compound; space group; system; theory; remark; highest phonon wavenumber at q = 0 (without LO–TO splitting) [cm⁻¹]
Mg3Sb2; P-3m1, trigonal; under uniaxial strain of +0.8% in the [0001] direction; DFT (PBEsol); without LO-TO splitting; 245
W4S2Se3Te3; P3m1, trigonal; -; rVV10; without LO-TO splitting; 376